Computed values

HSE06+D3(BJ)//r2SCAN+rVV10 gives a 6-atom Al cluster on the β-Si3N4(10-10) surface terminated by 4.5 NH2 and 4.5 NH per nm² (lowest form found, unreacted with the surface) (remark: the same calculation in r2SCAN+rVV10 missed its lab check; may include a change of the surface itself) an energy gain per atom on clustering of isolated adatoms (positive if clustering is favorable) of 1.19 eV.
GGA-PBEsol predicts that chemical (antisite) disorder in Al3Y in P63/mmc, hexagonal (long-range order parameter 0.00, where 1 is ordered and 0 random) (remark: the lattice partly rebuilt itself on relaxing; a cell changed shape, which a film might not allow) has a minimum interatomic distance r_min for Y-Y pairs of 3.20 Å, a d_min(Y–Al) of 2.80 Å and a minimum interatomic distance r_min for Al-Al pairs of 2.48 Å.
harmonic transition-state theory on r2SCAN+rVV10//rev-vdW-DF2 predicts that the reaction Ru(acac)2(CO)* → Ru(acac)(CO)* + acac* on Al/Ru-terminated RuAl(110) (acac: acetylacetonate) (remark: the same calculation in rev-vdW-DF2 missed its lab check on barriers; the slab's lower magnetic state isn't used) has a lg(k_fwd/s⁻¹) at 200 °C of 9.2, a lg(k_fwd/s⁻¹) at 300 °C of 9.9, a lg(k_fwd/s⁻¹) at 400 °C of 10.3 and a base-10 logarithm of the per-site reverse rate constant in s⁻¹ at 300 °C and unit coverages of 6.1.
RPBE//rev-vdW-DF2 gives Ru(dmbd)(CO)3* → Ru(CO)3* + dmbd* on Ru(0001) + 7.5 CO/nm² (1.59 nm² cell, dmbd: 2,3-dimethylbutadiene) (remark: DFT didn't follow the whole path; an earlier saddle may be higher; the reactant is unbound in this method, so this means little) an E_a from the adsorbed reactant of 3.74 eV.
r²SCAN gives an O atom (bonded to 2 In and 1 Ga; 2.90 Å from the defect) at an O vacancy holding one H (charge +1; as H on metal; the missing O was bonded to 1 In and 2 Ga; nearest metals Ga at 1.6 Å, Ga at 2.8 Å, In at 2.8 Å, In at 2.9 Å and Zn at 3.2 Å) in a-InGaZnO (In:Ga:Zn = 1:2:1) (remark: not checked against measurements; a learned potential made the glass; without the cell's charged background, about 0.2 eV higher per unit of positive charge; with the core hole its sign may differ) an O 1s binding energy shift in the initial-state approximation, relative to the O mean in the pristine film of -0.23 eV and an initial-state O 1s core-level shift (CLS) from the same atom's binding energy in the pristine structure of -0.02 eV.
HSE06 on r2SCAN geometries predicts that a Ga atom (bonded to 5 O; 3.84 Å from the defect) at interstitial H (charge -1; as H on metal; nearest metals Ga at 1.6 Å, Ga at 1.9 Å, Ga at 2.6 Å, Ga at 2.9 Å and Ga at 3.0 Å) in amorphous ternary oxide containing indium and gallium in a mole ratio of 1 to 5 (remark: such values missed their lab check; a learned potential made the glass; usually not the lowest form at this charge) has a quadrupole interaction constant C_Q of the ⁷¹Ga nucleus of 24.1 MHz.
r2SCAN+rVV10 gives the etch step (*Ge)GeBr3 + HF(g) + H2O(g) → *GeH + GeBr3F(g) + H2O(g) (HF breaking the last Ge-Ge back bond, with H2O as the proton's relay) on (111)-oriented germanium in which every top surface atom carries one H atom (1.25 nm² cell) (remark: not checked against measurements) an E_coads (both molecules before reaction, negative when bound) of -0.90 eV, an overall reaction energy (isolated reactants to isolated products) of 0.52 eV, a ΔE (separated reactants → adsorbed products) of -0.03 eV and a ΔE for desorbing both volatile reaction products of 0.55 eV.
DD-r2SCAN predicts that the Lu–In complex (Lu_{Hf}–In_{Hf}) in monoclinic HfO2 (net spin 0 μB at charge 0 and 1 μB at charge -1) (remark: one charge is never the lowest (negative U); the carrier changes its orbital on the way; one vibration describes it poorly; from an extrapolated curve; such barriers missed their lab check, and real ones can be far lower) has a ΔE_b for electron capture, q = 0 (classical, from potential energy curves along the configuration coordinate) of 0.01 eV and an electron capture barrier from Marcus theory (initial charge state 0) of 0.09 eV.
CCSD(T)//ωB97X-D3(BJ) predicts that RuCl(CO)⁻ formation by dissociative electron capture on gas-phase Ru(allyl)Cl(CO), with loss of neutral allyl (remark: not checked against measurements; some of this molecule's thresholds have a large triples correction) has a 0 K thermochemical limit for the reaction of 0.97 eV.
HISS predicts that N on As's site next to a vacancy of As in zinc-blende GaAs in F-43m (net spin 1 μB at charge 0 and 0 μB at charge -1, in a metastable form at charge 0) (remark: one charge is never the lowest (negative U); one vibration describes it poorly; such barriers missed their lab check, and real ones can be far lower) has a ΔE_b for electron capture, q = 0 (classical, from potential energy curves along the configuration coordinate) of 0.07 eV, an electron capture barrier from Marcus theory (initial charge state 0) of 0.00 eV and a Marcus hole-capture barrier, q = -1 of 0.04 eV.
r2SCAN+rVV10 gives AlEt3 adsorbed on hydroxylated β-Ga2O3(010), with 5.8 terminal OH and 5.8 bridging OH per nm² (coverage 0.73 per nm², intact) a shortest Al_ads–O_surf bond distance of 1.92 Å and a maximum adsorption-induced Al–C bond length change of 0.045 Å.
r2SCAN on HSE06 geometries gives the Sb–Ga complex (Sb_{Sn}–Ga_{Sn}) in rutile SnO2 (charge +1, spin 1/2, about Cs symmetry, nucleus: Sn with 6 O at 2.00 to 2.18 Å, 2.18 Å from the atom with the most spin) (remark: the isotropic part lacks core polarization) an a_iso(¹¹⁹Sn) of 126 MHz and an anisotropic part (A∥ − a)/2 of the ¹¹⁹Sn hyperfine interaction of 4.62 MHz.
rev-vdW-DF2 predicts that the band of the bend of OH bonded to Si (mixed with the Si-O stretch of OH bonded to Si; motion of the slab's own bonds; one mode per cell) at the reacting site before the step O-MoCl3(OH)* + H2O → O-MoCl2(OH)2* + HCl (earlier: MoCl5 binds at O-H and loses Cl as HCl, then H2O replaces the grafted group's Cl with OH, releasing HCl) on (101)-oriented alpha-cristobalite SiO2 with 4.9 Q3 Si-OH surface sites per nm² (1.6 nm² cell) (remark: such values missed their lab check in r2SCAN+rVV10) has a harmonic frequency of 970 cm-1.
PBEsol on HSE06 geometries gives the vacancy–Zn complex (V_{Al}–Zn_{Al}) in 2H-AlN (charge -1, spin 3/2, about Cs symmetry, nucleus: Al with 4 N at 1.86 to 1.89 Å, 5.02 Å from the atom with the most spin, mean of 2 alike) a quadrupole coupling constant C_Q(²⁷Al) of -3.14 MHz and a site spin magnetisation (Voronoi-cell integration) of 0.002 electrons.
ωB97M-V//ωB97X-D3(BJ) predicts that the reactant complex of the gas-phase reaction Ru(C2H5)Cp(CO)2 + C6H5OH → Ru(OC6H5)Cp(CO)2 + C2H6 (singlet; second reactant: a molecular model of a phenolic hydroxyl; surface modeled: an oxidised carbon mask, or a resist) (remark: not checked against measurements) has a H − H(separated reactants) at 298 K of -25.7 kJ/mol.
HSE06 (partly with r2SCAN force constants) + T-matrix gives As incorporated on the C sublattice (As_{C}) in 4H-SiC (4H polytype, hexagonal (h) C site, charge +1) (remark: not checked against measurements; the defect's scattering is probably a little low; a charged defect's resonance can depend on the cell's size) a lowest phonon resonance frequency (sharp or broad resonance) in the scattering phase shifts of 5.5 THz.
r²SCAN gives an In atom (bonded to 6 O; 3.64 Å from the defect) (the higher in shift of 2 such) at an O vacancy (charge 0; the missing O was bonded to 3 In; nearest metals In at 1.6 Å, In at 1.9 Å, In at 2.1 Å, In at 3.6 Å and In at 3.6 Å) in amorphous In-Zn oxide (In:Zn = 5:1) (remark: not checked against measurements; a learned potential made the glass; with the core hole its sign may differ) an In 1s binding energy shift in the initial-state approximation, relative to the In mean in the pristine film of 0.17 eV and an initial-state In 1s core-level shift (CLS) from the same atom's binding energy in the pristine structure of -0.10 eV.
r2SCAN+rVV10 on rev-vdW-DF2 geometries predicts that an ordered monolayer of the carboxylic acid C12H22O2 (R-COOH → RCOO* + ½ H2, R = undec-10-enyl) on bare Cu(100) (3.94 molecules per nm², 1 per cell) (remark: not checked against measurements) has a reaction energy per molecule relative to the uncoated surface and gas-phase molecules (negative = favorable) of -2.04 eV and a work function of the unfunctionalized surface of 4.69 eV.
HSE gives the N–Cl complex (N_{O}–Cl_{O}) in monoclinic ZrO2 in P21/c, monoclinic (charge +1, spin 1/2, on the O site with 3 Zr at a mean 2.09 Å and the O site with 3 Zr at a mean 2.09 Å, about C1 symmetry, nucleus: Zr with 5 O at 2.04 to 2.24 Å, 1 N at 2.16 Å and 1 Cl at 2.63 Å, 2.16 Å from the atom with the most spin) (remark: this charge is never the stable one; the isotropic part lacks core polarization) an axial hyperfine parameter b of ⁹¹Zr (defined by A∥ = a + 2b) of -0.77 MHz.
B3LYP-D4/C-PCM with 12 explicit outer waters gives [TiO(C2H4NO2)2(OH)]⁻ dissolved in water (octahedral, singlet, ligand bound by 2 amine N and 2 carboxyl O; ligand, in any protonation state: glycinate) a mean titanium–carboxyl oxygen bond length of 2.079 Å, a mean length of the Ti–N bonds to the ligand's amine donors of 2.292 Å, an average Ti=O bond length of 1.688 Å, a d_avg(Ti–OH) of 1.872 Å, a hydrogen-bond number N_HB (donor: solute, acceptor: outer waters) of 2 and a no. of H-bonds accepted from outer H₂O of 8.
r2SCAN+rVV10 on rescaled PBEsol geometries gives the (7 11 9) free surface of TiN in Fm-3m, cubic (unreconstructed, vicinal to Ti-ended (111), lowest-energy edge termination in PBEsol at midway chemical potentials, whose least coordinated atom is Ti with 3 neighbours, with 1 more N atom per period than the crystal and its terraces would have) (remark: not checked against measurements; run without spin, though a magnetic state lies lower) a work function Φ of 4.36 eV.
PBE0-D3(BJ) on r2SCAN+rVV10 geometries predicts that one Ar atom in non-crystalline La2Si2O7 (at one cell's lowest site, centred 1.57 Å from the nearest atom of the undisturbed glass, closest contact Ar to O 3.03 Å) (remark: not checked against measurements; a learned potential made the glass; bonds of the glass change) has an incorporation energy relative to the isolated gas species (negative if bound) of 0.48 eV.
LC-ωPBE-D3(BJ)/SMD//B3LYP-D4 gives NH3-mediated hydrolytic cleavage of the Si–Si bond of the silicon model cluster SiF3-SiH3 in water (3 further explicit waters, etchant at 1 mol/L, associative path) (remark: this method missed its lab check) an effective activation Gibbs energy at 25 °C (maximum rise above the lowest preceding minimum, reactants included) of 91.1 kJ/mol and a log10(k_Eyring/s⁻¹) per bond at 25 °C with 1 mol/L etchant of -3.2.
RPBE on r2SCAN geometries gives V on Si's site in TaSi2 in P6222 (remark: not checked against measurements) a V impurity formation energy, referenced to bulk V and bulk Si of 1.25 eV.
optB86b-vdW on r2SCAN geometries predicts that vacancy-assisted Si migration in Nb4N3 in I4/mmm, tetragonal (on Nb's site, paired with a vacancy of Nb) (remark: not checked against measurements; activation energies built on it missed their lab check) has a migration energy in the (001) plane of 3.80 eV, an E_m (3D), upper bound of 4.10 eV and a highest saddle-point energy for solute jumps, relative to the most stable solute–vacancy pair of 2.22 eV.
r²SCAN predicts that CdTe in F-43m, cubic (in tension along [211], other stresses relaxed) has a tensile modulus at low strain of 40 GPa.
HSE gives a substitutional Zn impurity (Zn_{C}) in cubic diamond (C) (charge +1, spin 3/2, about Td symmetry, nucleus: C with 4 C at 1.54 to 1.55 Å, 2.54 Å from the atom with the most spin, mean of 12 alike) a smallest-magnitude principal value of the ¹³C hyperfine tensor of 1.08 MHz, a principal ¹³C hyperfine coupling constant of intermediate magnitude of 2.05 MHz, a largest-magnitude principal component of the carbon-13 HFC tensor of 2.27 MHz and a core spin-polarisation contribution to the ¹³C Fermi contact term of -0.54 MHz.
RPBE on r2SCAN geometries predicts that Co incorporated on the Sc sublattice (Co_{Sc}) in ScAl in Pm-3m, cubic (remark: not checked against measurements; may not be converged with the cell's size) has a Co impurity formation energy, referenced to bulk Co and bulk Sc of 0.74 eV.
r²SCAN predicts that a Zn atom (bonded to 4 O; 2.64 Å from the defect) at interstitial H (charge +1; as a hydroxyl; nearest metals Zn at 2.4 Å, Zn at 2.4 Å, Zn at 2.5 Å, Zn at 2.6 Å and In at 2.8 Å) in amorphous ternary oxide containing indium and zinc in a mole ratio of 1 to 2 (remark: not checked against measurements; a learned potential made the glass; without the cell's charged background, about 0.2 eV higher per unit of positive charge; with the core hole its sign may differ) has a Zn 1s binding energy shift in the initial-state approximation, relative to the Zn mean in the pristine film of 0.00 eV and an initial-state Zn 1s core-level shift (CLS) from the same atom's binding energy in the pristine structure of 0.09 eV.
harmonic transition-state theory on RPBE//rev-vdW-DF2 gives the reaction RhCl(PF3)2* + Si* → Rh(PF3)2* + SiCl* on Rh(211) (remark: a lower path, on which other bonds change too, may exist; the barrier may be far too high, as the path may not begin at the reactant's lowest pose) a base-10 logarithm of the per-site reverse rate constant in s⁻¹ at 300 °C and unit coverages of -3.0.
PBE0-D3(BJ) on r2SCAN+rVV10 geometries gives the reaction Si-O + H2 → Si-H + H-O of one molecule with one Si-O bond in amorphous Hf2Si2O5N2 (at one 1.61 Å bond picked for a low transition state, with the attacked Si bonded to 3 O and 1 N, and the leaving O to 1 Si and 1 Hf at an angle of 97° to the bond) (remark: barely checked against measurements; a learned potential made the glass; other bonds change too; probably about 0.2 eV too low, to judge by coupled cluster on molecules; the search is unsure in glasses with a metal; includes the molecule's move from another atom, where it may react more easily; the attacked bond doesn't fully break; a higher saddle may lie on the way) an E_a (from the molecule's lowest state next to the bond) of 0.82 eV.
r2SCAN+rVV10 gives a surface Ir atom (bonded to 9 Ir, and to Cl of the adsorbate; 1.2 Å below the adsorbate-free surface's top heavy atom) beside intact adsorbed GaCl3 on Ir(111), with a quarter layer of O in fcc hollows (2×2) (coverage 0.98 per nm²) (remark: at best metastable, as a reacted form is lower) a d_min(Ir–Ir) of 2.72 Å, a largest bond length d(Ir–Ir) of 2.74 Å and an Ir–Cl bond length to the adsorbate of 2.44 Å.